## OH-terminated amorphous SiO₂ (4.1 OH nm⁻²), band of the antisymmetric C-H stretch of CH3 bonded to C (mixed with the antisymmetric C-H stretch of CH3 bonded to N; 3 modes per cell) at the reacting site before the step (O)2Hf(NEtMe)2* + H2O → (O)2Hf(NEtMe)(OH)* + HNEtMe (earlier: Hf(NEtMe)4 binds at O-H and loses NEtMe as HNEtMe, then the grafted group loses NEtMe as HNEtMe to another O-H), lateral cell size 1.5 nm²
r2SCAN+rVV10 results
remark: one small patch, and a learned potential made the glass
mean length of the stretching bonds: 1.092 Å
Cartesian force constant between the bond's two atoms (along the bond): 30.1 eV/Å²